tetragonal ruthenium tantalum oxide Ru4Ta3O14 [No. 136] by r²SCAN → density 8.36 g/cm³, energy above competing phases 35 meV/atom, cohesive energy 6.29 eV/atom, states at Fermi level 0.43 per eV per atom
monoclinic Cu(HSO4)2 [No. 14], (011) surface by r2SCAN+U+rVV10 → ionization energy 8.73 eV
cubic Y-Ga compound YGa3 [No. 221] by r²SCAN → calculated band gap 0.00 eV
triclinic NbSe2Br2 [No. 2] by r2SCAN+rVV10 → density 5.23 g/cm³, energy above competing phases -17 meV/atom, cohesive energy 3.93 eV/atom